Computed values

Na2WS4 (I-42m) / r²SCAN+rVV10 / theoretical band gap 1.47 eV
Ba(BrO3)2 (C2/c) / HSE06 / theoretical band gap 6.00 eV
Zn3BeTe4 (I-42m) / HSE06 / theoretical band gap 2.67 eV
NaAsSeS (Cc) / HSE06 / theoretical band gap 1.55 eV
NaYPo2 (I4_1/amd) / HSE06 / theoretical band gap 1.44 eV
RbZr4N5 (P63mc) / r²SCAN+rVV10 / theoretical band gap 0.00 eV
Ba2AlNbO6 (Fm-3m) / HSE06 / theoretical band gap 4.48 eV
RhSbF8 (C2/m) / HSE06 / theoretical band gap 3.11 eV